At the HSE06 + spin-orbit coupling level, holes in SrSi7N10 (Pc) shows a Seebeck coefficient S at room temperature and doping concentration 1e+18 cm⁻³ of 642 μV K⁻¹, a Seebeck coefficient S at room temperature and doping concentration 1e+19 cm⁻³ of 444 μV K⁻¹, a Seebeck coefficient S at room temperature and doping concentration 1e+20 cm⁻³ of 250 μV K⁻¹ and a Seebeck coefficient S at room temperature and doping concentration 1e+21 cm⁻³ of 84 μV K⁻¹.
According to DFT-r2SCAN, Ga2Ti7O6 (C2/m) has an electron-phonon coupling parameter λ_ep of 0.38, a proportion of the total e-ph coupling strength λ carried by the three lowest-lying branches of 23 %, a superconducting transition temperature of 0.29 K, a superconducting Tc from anisotropic theory of 0.32 K, a McMillan T_c of 0.34 K and an Allen-Dynes superconducting critical temperature of 0.35 K.